compound & case & theory & remark & result \\
\hline
reaction Ru(EtCp)(dmpd)* → Ru(cyclo[C(CHCH3)CHCHCHCH])(dmpd)* + H* on Ru(0001) precovered with 7.5 O per nm² & 1.59 nm² cell, dmpd: 2,4-dimethylpentadienyl & r2SCAN+rVV10//rev-vdW-DF2 & the same calculation in rev-vdW-DF2 missed its lab check on clean surfaces' barriers; the barrier may be too high, as the path starts above the reactants' lowest state; any barrier to entering the layer is left out & energy of the transition state relative to the gas-phase reactant -0.78 eV \\
reaction SiH3N(CH3)2* → SiH2N(CH3)2* + H* on Ni-terminated δ-Ni2Si(100) (axes b < a < c) precovered with 1.3 iPr-amd per nm² & 1.57 nm² cell, iPr-amd: N,N'-diisopropylacetamidinate & r2SCAN+rVV10//rev-vdW-DF2 & the same calculation in rev-vdW-DF2 missed its lab check on clean surfaces' barriers; the layer rearranges into a higher form than its reference, and a lower one may exist & energy of the transition state relative to the gas-phase reactant -1.82 eV \\
loss of iodine to the surface, cyclo[C(CH$_{2}$CH$_{3}$)(SiI$_{3}$)CHCHCHCH]* → cyclo[C(CH$_{2}$CH$_{3}$)(SiI$_{2}$)CHCHCHCH]* + I*, on Ru/Si-terminated CsCl-type RuSi(110) & - & RPBE//rev-vdW-DF2 & - & energy of the transition state relative to the gas-phase reactant 0.61 eV \\
surface reaction SiH$_{3}$OCH(CH$_{2}$N(CH$_{3}$)$_{2}$)(CH$_{3}$)(ads) → SiH$_{2}$OCH(CH$_{2}$N(CH$_{3}$)$_{2}$)(CH$_{3}$)(ads) + H(ads) on Cu(111) & - & RPBE//rev-vdW-DF2 & it probably has a faster way to split; DFT didn't follow the whole path & energy of the transition state relative to the gas-phase reactant 0.87 eV \\
reaction HN(CH3)2* → N(CH3)2* + H* on Si-terminated tetragonal MoSi2(112) precovered with 2.4 N(CH3)2 per nm² & cell cross-section 1.24 nm^2 & r2SCAN+rVV10//rev-vdW-DF2 & the same calculation in rev-vdW-DF2 missed its lab check on clean surfaces' barriers; any barrier to entering the layer is left out & energy of the transition state relative to the gas-phase reactant -0.27 eV \\
reaction Mo(CH2CHCH2)Cp(CO)2* → Mo(CH2CHCH2)Cp(CO)* + CO* on Mo(110) precovered with 1.1 (Cp) per nm² & cell cross-section 1.75 nm^2 & optB88-vdW//rev-vdW-DF2 & the same calculation in rev-vdW-DF2 missed its lab check on clean surfaces' barriers & energy of the transition state relative to the gas-phase reactant -4.54 eV; energy of the transition state less that on the clean surface, both relative to the gas -0.03 eV \\
HCl(ads) → Cl(ads) + H(ads) over Rh(111) at 7.9 nm⁻² CO precoverage & cell cross-section 1.01 nm^2 & rev-vdW-DF2 & this method missed its lab check on clean surfaces' barriers; any barrier to entering the layer is left out & energy of the transition state relative to the gas-phase reactant -0.08 eV \\
the reaction HCHO* → HCO* + H* on Ir(111) precovered with 1.9 (MeCp) per nm² & 1.61 nm² cell & r2SCAN+rVV10//rev-vdW-DF2 & the same calculation in rev-vdW-DF2 missed its lab check on clean surfaces' barriers; any barrier to entering the layer is left out; the saddle is mainly another motion than the bond's breaking & energy of the transition state relative to the gas-phase reactant -1.09 eV \\